Computed values

At the BLYP+D3 level, Br₂H₄K₃Rb₃ (C2) shows a volume of 32 A^3/atom. At the PET-OMat-S+D3(BJ) (machine-learned potential) level, C20H18F2N2O4 (P-1) (at 0.5 GPa) (remark: doubtful) shows a volume of 9 A^3/atom.